[DFT-HSE06] TiN(001)/m-HfO2(010)/TiN(001) stack with 3.7 excess O nm⁻² and an interstitial H, in monoclinic HfO2, 4.5 Å from the outermost electrode plane at interface 1, 9.4×10¹³ cm⁻² (remark: one site in one model): number of Bader electrons that the electrode gains from the defect = 0.55, length of the H atom's shortest bond, to O = 0.970 Å, Bader charge of the H atom = 0.62 e